| Crystal | System | Functional | Remark | Result |
|---|---|---|---|---|
| gas-phase reaction Pt(CH2CHCH2)2 + CH3CH2OH → Pt(CH2CHCH2)(CH3CH2O) + CH3CHCH2 | - | r²SCAN-D4//ωB97X-D3(BJ) | the same calculation in ωB97M-V missed its lab check on transition metals' reaction enthalpies | enthalpy of reaction at 298 K 51.6 kJ/mol |
| the gas-phase protolysis Ti(N(CH3)2)3Cp + CH3OH → Ti(N(CH3)2)3(CH3O) + CpH | - | ωB97M-V//ωB97X-D3(BJ) | this method missed its lab check on transition metals' reaction enthalpies | enthalpy of reaction at 298 K -6.3 kJ/mol; Gibbs free energy of reaction at 100 °C and 1 bar -23.0 kJ/mol; Gibbs free energy of reaction at 200 °C and 1 bar -26.1 kJ/mol; Gibbs free energy of reaction at 300 °C and 1 bar -28.8 kJ/mol; Gibbs free energy of reaction at 400 °C and 1 bar -31.3 kJ/mol |
| gas-phase protolysis Hf(N(CH3)2)4 + HI → Hf(N(CH3)2)3I + HN(CH3)2 | - | PBE0-D3(BJ)//ωB97X-D3(BJ) | the same calculation in ωB97M-V missed its lab check on transition metals' reaction enthalpies | enthalpy of reaction at 298 K -114.9 kJ/mol |
| gas-phase oxidative addition Cu(hfac) + CH3OH → CuH(CH3O)(hfac) | hfac: hexafluoroacetylacetonate | r²SCAN-D4//ωB97X-D3(BJ) | the same calculation in ωB97M-V missed its lab check on transition metals' reaction enthalpies; a species has a lower, rearranged form | enthalpy of reaction at 298 K 35.8 kJ/mol |
| gas-phase silylation Ru(C2H5)Cp(CO)2 + SiH2Cl2 → Ru(SiHCl2)Cp(CO)2 + C2H6 | - | PBE0-D3(BJ)//ωB97X-D3(BJ) | not checked against measurements | enthalpy of reaction at 298 K -160.9 kJ/mol |
| gas-phase oxidative addition Ru(acac)2(CO) + CH3CH2I → Ru(C2H5)(acac)2I(CO) | acac: acetylacetonate | PW6B95-D3(BJ)//ωB97X-D3(BJ) | the same calculation in ωB97M-V missed its lab check on transition metals' reaction enthalpies; the path may end in a higher isomer of the product | enthalpy of reaction at 298 K 30.0 kJ/mol |
| gas-phase reaction Hf(CH3O)4 + HBr → Hf(CH3O)3Br + CH3OH | - | ωB97M-V//ωB97X-D3(BJ) | this method missed its lab check on transition metals' reaction enthalpies | enthalpy of reaction at 298 K -37.6 kJ/mol; Gibbs free energy of reaction at 100 °C and 1 bar -43.7 kJ/mol; Gibbs free energy of reaction at 200 °C and 1 bar -46.2 kJ/mol; Gibbs free energy of reaction at 300 °C and 1 bar -48.8 kJ/mol; Gibbs free energy of reaction at 400 °C and 1 bar -51.4 kJ/mol |
| gas-phase reaction WBr4Cl + HCl → WBr3Cl2 + HBr | - | ωB97M-V//ωB97X-D3(BJ) | this method missed its lab check on transition metals' reaction enthalpies; strong spin-orbit coupling is left out | enthalpy of reaction at 298 K 1.1 kJ/mol; Gibbs free energy of reaction at 100 °C and 1 bar -2.0 kJ/mol; Gibbs free energy of reaction at 200 °C and 1 bar -3.0 kJ/mol; Gibbs free energy of reaction at 300 °C and 1 bar -4.0 kJ/mol; Gibbs free energy of reaction at 400 °C and 1 bar -5.1 kJ/mol |
| gas-phase ligand exchange Ti(CH3)2Cp2 + Si2H6 → TiH(CH3)Cp2 + CH3SiH2SiH3 | - | PBE0-D3(BJ)//ωB97X-D3(BJ) | not checked against measurements | enthalpy of reaction at 298 K -31.8 kJ/mol |
| gas-phase insertion Ni(tmeda)Cl2 + SiCl2 → Ni(SiCl3)(tmeda)Cl | tmeda: tetramethylethylenediamine | PW6B95-D3(BJ)//ωB97X-D3(BJ) | the same calculation in ωB97M-V missed its lab check on transition metals' reaction enthalpies; a ground state's spin is unsure | enthalpy of reaction at 298 K -141.6 kJ/mol |
| gas-phase ligand-exchange reaction SiF4 + TiCl4 → SiClF3 + TiCl3F | - | CCSD(T)//ωB97X-D3(BJ) | not checked against measurements | enthalpy of reaction at 298 K 44.5 kJ/mol |
| gas-phase oxidative addition Rh(C2H4)Cp + PH3 → RhH(C2H4)(PH2)Cp | - | r²SCAN-D4//ωB97X-D3(BJ) | the same calculation in ωB97M-V missed its lab check on transition metals' reaction enthalpies | enthalpy of reaction at 298 K -151.0 kJ/mol |
| bimolecular gas-phase abstraction step CH3 + CrO2Cl2 → CH3Cl + CrO2Cl | - | r²SCAN-D4//ωB97X-D3(BJ) | the same calculation in ωB97M-V missed its lab check on transition metals' reaction enthalpies | enthalpy of reaction at 298 K -7.2 kJ/mol |
| the gas-phase protolysis NbH3Cp2 + CH3OH → NbH3(CH3O)Cp + CpH | - | PW6B95-D3(BJ)//ωB97X-D3(BJ) | the same calculation in ωB97M-V missed its lab check on transition metals' reaction enthalpies | enthalpy of reaction at 298 K 105.2 kJ/mol |
| the gas-phase protolysis Ni(CH2CHCH2)2 + HI → Ni(CH2CHCH2)I + CH3CHCH2 | - | PBE0-D3(BJ)//ωB97X-D3(BJ) | the same calculation in ωB97M-V missed its lab check on transition metals' reaction enthalpies | enthalpy of reaction at 298 K -43.4 kJ/mol |
| gas-phase reaction W(CH3O)F5 + CH3OH → W(CH3O)2F4 + HF | - | CCSD(T)//ωB97X-D3(BJ) | the same calculation in ωB97M-V missed its lab check on transition metals' reaction enthalpies | enthalpy of reaction at 298 K -15.9 kJ/mol |
| gas-phase ligand exchange MoHCp(CO)3 + Zn(C2H5)2 → Mo(C2H5)Cp(CO)3 + ZnH(C2H5) | - | PW6B95-D3(BJ)//ωB97X-D3(BJ) | not checked against measurements | enthalpy of reaction at 298 K 52.8 kJ/mol |
| gas-phase reaction Ta(CH3)2Cl2F + HF → Ta(CH3)Cl2F2 + CH4 | - | PW6B95-D3(BJ)//ωB97X-D3(BJ) | the same calculation in ωB97M-V missed its lab check on transition metals' reaction enthalpies | enthalpy of reaction at 298 K -179.3 kJ/mol |
| gas-phase abstraction SiH(N(CH3)2)3 + Br → Si(N(CH3)2)3 + HBr | - | ωB97M-V//ωB97X-D3(BJ) | - | enthalpy of reaction at 298 K 42.8 kJ/mol; Gibbs free energy of reaction at 100 °C and 1 bar 26.6 kJ/mol; Gibbs free energy of reaction at 200 °C and 1 bar 22.5 kJ/mol; Gibbs free energy of reaction at 300 °C and 1 bar 18.4 kJ/mol; Gibbs free energy of reaction at 400 °C and 1 bar 14.5 kJ/mol |
| gas-phase abstraction Cu(P(CH3)3)Cp + CH3 → Cu(P(CH2)(CH3)2)Cp + CH4 | - | PBE0-D3(BJ)//ωB97X-D3(BJ) | the same calculation in ωB97M-V missed its lab check on transition metals' reaction enthalpies | enthalpy of reaction at 298 K -21.7 kJ/mol |
| the gas-phase oxidative addition Rh(C2H4)Cp + HBr → RhH(C2H4)CpBr | - | PW6B95-D3(BJ)//ωB97X-D3(BJ) | the same calculation in ωB97M-V missed its lab check on transition metals' reaction enthalpies | enthalpy of reaction at 298 K -150.1 kJ/mol |
| the gas-phase ligand exchange HfI4 + SiCl4 → HfClI3 + SiCl3I | - | CCSD(T)//ωB97X-D3(BJ) | not checked against measurements | enthalpy of reaction at 298 K 8.4 kJ/mol |
| gas-phase reaction RuH2Cl2 + H2 → RuH3Cl + HCl | - | CCSD(T)//ωB97X-D3(BJ) | the same calculation in ωB97M-V missed its lab check on transition metals' reaction enthalpies; a species has a lower, rearranged form; a species is a high-lying singlet, not what would really form | enthalpy of reaction at 298 K 104.5 kJ/mol |
| gas-phase protolysis Rh(EtCp)(cod) + N2H4 → Rh(NH2NH)(cod) + EtCpH | EtCpH: 1-ethylcyclopentadiene, cod: 1,5-cyclooctadiene | ωB97M-V//ωB97X-D3(BJ) | this method missed its lab check on transition metals' reaction enthalpies | enthalpy of reaction at 298 K 135.6 kJ/mol; Gibbs free energy of reaction at 100 °C and 1 bar 124.9 kJ/mol; Gibbs free energy of reaction at 200 °C and 1 bar 121.7 kJ/mol; Gibbs free energy of reaction at 300 °C and 1 bar 118.5 kJ/mol; Gibbs free energy of reaction at 400 °C and 1 bar 115.2 kJ/mol |
| gas-phase ligand exchange Ti(N(CH3)2)2Cl2 + Si2H6 → TiH(N(CH3)2)2Cl + SiH3SiH2Cl | - | ωB97M-V//ωB97X-D3(BJ) | not checked against measurements | enthalpy of reaction at 298 K 100.3 kJ/mol; Gibbs free energy of reaction at 100 °C and 1 bar 93.7 kJ/mol; Gibbs free energy of reaction at 200 °C and 1 bar 91.9 kJ/mol; Gibbs free energy of reaction at 300 °C and 1 bar 90.0 kJ/mol; Gibbs free energy of reaction at 400 °C and 1 bar 88.1 kJ/mol |
| gas-phase oxidative addition Rh(EtCp)(CO) + HBr → RhH(EtCp)Br(CO) | - | PW6B95-D3(BJ)//ωB97X-D3(BJ) | the same calculation in ωB97M-V missed its lab check on transition metals' reaction enthalpies | enthalpy of reaction at 298 K -186.7 kJ/mol |
| the gas-phase ligand exchange Si(CH3)(OCH3)3 + Al(CH3)3 → Si(CH3)2(OCH3)2 + Al(CH3O)(CH3)2 | - | ωB97M-V//ωB97X-D3(BJ) | not checked against measurements | enthalpy of reaction at 298 K -29.5 kJ/mol; Gibbs free energy of reaction at 100 °C and 1 bar -29.8 kJ/mol; Gibbs free energy of reaction at 200 °C and 1 bar -30.6 kJ/mol; Gibbs free energy of reaction at 300 °C and 1 bar -31.5 kJ/mol; Gibbs free energy of reaction at 400 °C and 1 bar -32.5 kJ/mol |
| gas-phase reaction NiCl2 + CH3CH(CH3)OH → Ni(CH3CH(CH3)O)Cl + HCl | - | PBE0-D3(BJ)//ωB97X-D3(BJ) | the same calculation in ωB97M-V missed its lab check on transition metals' reaction enthalpies | enthalpy of reaction at 298 K 50.3 kJ/mol |
| gas-phase reaction Ga(CH3)F2 + HF → GaF3 + CH4 | - | PBE0-D3(BJ)//ωB97X-D3(BJ) | - | enthalpy of reaction at 298 K -49.9 kJ/mol |
| gas-phase reaction In(CH3)2F + HF → In(CH3)F2 + CH4 | - | PW6B95-D3(BJ)//ωB97X-D3(BJ) | - | enthalpy of reaction at 298 K -81.9 kJ/mol |
| gas-phase reaction HfH3(CH3O) + H2 → HfH4 + CH3OH | - | ωB97M-V//ωB97X-D3(BJ) | this method missed its lab check on transition metals' reaction enthalpies | enthalpy of reaction at 298 K 214.4 kJ/mol; Gibbs free energy of reaction at 100 °C and 1 bar 206.9 kJ/mol; Gibbs free energy of reaction at 200 °C and 1 bar 204.7 kJ/mol; Gibbs free energy of reaction at 300 °C and 1 bar 202.8 kJ/mol; Gibbs free energy of reaction at 400 °C and 1 bar 201.1 kJ/mol |
| the gas-phase addition MoO2(acac)2 + CH3OH → MoO(CH3O)(acac)2(OH) | acac: acetylacetonate | r²SCAN-D4//ωB97X-D3(BJ) (ωB97X-V for some structures) | not checked against measurements | enthalpy of reaction at 298 K -5.9 kJ/mol |